A neutral O atom on C's site in 4H-SiC(112̄0) with hydrogen surface termination (periodic cell with a 1.07 nm² cross section) was studied in r2SCAN+rVV10 (remark: includes a rearrangement of the surface), where its mean length of the O atom's bonds to the host (in the top atomic layer) equals 1.67 Å, its mean length of the O atom's bonds to the host (in the second atomic layer) equals 1.67 Å and its mean length of the O atom's bonds to the host (in the fourth atomic layer) equals 1.82 Å.